Calculated properties

O_i near the SiO2/4H-SiC interface on the polar c-plane faces, interface 2, 4H-SiC(000-1) (C face) against a-SiO2, site 5.0 Å into the SiO2, nearest neighbours 2 Si for charge 0 and 2 Si for charge -2
functional: TASK
remark: one site in one model; its depth differs with its charge; the same calculation in HSE06 missed its lab check
E(0/-1) − EV in terms of the 4H-SiC valence band edge: 0.86 eV